{"formula": "LaNi2Si2", "case": "(100) film, about 8 Å thick (on the ordered crystal's own axes)", "xc": "RPBE", "remark": "doubtful", "density of states within about 0.2 eV of the Fermi level [states/eV per atom]": 0.699}